Simulation summary

Compound	System	Theory	Remark	Result
Si(110) with a full monolayer of atomic H in atop positions	ordered monolayer of the alkene C12H7F17 (Si-H* + R-CH=CH2 → Si-CH2CH2R*, R = 1H,1H,2H,2H-perfluorodecyl), 1-molecule cell, 2.39 molecules/nm²	BEEF-vdW on rev-vdW-DF2 geometries	this kind of calculation missed its lab check; such changes were mostly too negative	work function change upon coating (vacuum level shift, no band bending) -0.23 eV
Ca at the Cu(111)/Ru(0001) coincidence interface	solute on the most compressed Cu site, 1 solute per 0.72 nm², 13:12 surface-cell match, 16.1° rotation, Ru strained -2.7% and -2.7%	DFT-r2SCAN	not checked against measurements; an idealized interface, with no sites tried inside the Ru	segregation energy from substitutional solution in bulk copper (negative when the solute is bound) 0.11 eV